Compound, Space group, Case, Functional, Remark, Result
tetragonal TiTaCr2C2, P4mm, -, SevenNet-0 (machine-learned potential), without LO-TO splitting, highest zone-center phonon 738 cm⁻¹
Ti3ZrSi4, Pmmm, -, PBEsol, -, volume 15.0 Å³ per atom
orthorhombic ordered W0.5Mo0.5N, Pmm2, +4.5% biaxial strain in the (010) plane, PET-OMat-S (machine-learned potential), -, volume 10.8 Å³ per atom
orthorhombic Fe2PtPd, Cmmm, -, r2SCAN, doubtful: it includes the strain energy of another functional's geometry, formation energy -0.23 eV per atom
trigonal Zr2Si3C3Sn2, P3m1, -, r2SCAN, -, lattice constant a 3.203 Å; lattice constant c 18.62 Å; density 5.422 g/cm³; mean distance to the nearest neighbour 2.139 Å; shortest distance from Si to its first shell of neighbours 1.814 Å; longest distance from Si to its first shell of neighbours 1.958 Å
monoclinic ordered MoSe0.75Te1.25, Pm, -, rev-vdW-DF2, -, volume 24.5 Å³ per atom
TaCo3, R-3m, -1.2% biaxial strain in the (0001) plane, PBEsol, -, calculated band gap 0.00 eV
hexagonal ordered Si0.5Sn0.5, P63mc, -, PBE, -, density 4.388 g/cm³; mean distance to the nearest neighbour 2.619 Å; lattice constant a 4.272 Å; lattice constant c 7.031 Å; shortest distance from Sn to another atom 2.619 Å
rhombohedral Y3AlN4, R-3m, -, r2SCAN, -, calculated band gap 0.78 eV
orthorhombic Sn2SbVO6, Pmm2, on the lattice of Sn2SbNbO6, r2SCAN, -, density of states within about 0.2 eV of the Fermi level 0.242 states/eV per atom; spin polarisation near the Fermi level 78.81 %; largest spin moment on one atom 0.631 μB
NbWSe3S, -, nanosheet, PBEsol, -, work function 5.53 eV
W2Mo2S7Se, P3m1, -, PBEsol, -, hole mass (harmonic mean over directions) 0.833 m_e